DFT results

With LAK, we obtain for delta-WC a density of states within about 0.2 eV of the Fermi energy of 0.117 states/eV per atom.
Calculations on LiAlI4 [P-4m2] with PET-OMat-S+D3(BJ) (machine-learned potential) yield a lowest optical-branch frequency at the BZ center (negative for an imaginary mode) of 33.99 cm^-1.
With DFT-PBEsol, we obtain for TiCrCo4 [F-43m] (-2.25% biaxial strain in the (001) plane) a total magnetic moment per atom of 1.05 μB per atom.
Calculations on ZrMoS4 [P-6m2] (+1% biaxial strain in the (0001) plane) with GFN1-xTB (tight binding) (remark: doubtful: it relaxed to a cell whose proportions differ from the given one's by over 8%) yield an atomic volume of 19.8 Å³ per atom.